DFT results

compound	theory	shortest nearest-neighbour distance across the interface [angstrom]	potential step due to the interface dipole [eV]
tetragonal FePt (001)/tetragonal InGaP2 (100) [zincblende (110)] stack, fit 3	r²SCAN+rVV10	2.37	-0.312
cubic ScNi2 (111)/trigonal La2O2Se (0001) stack	r²SCAN+rVV10	2.02	1.35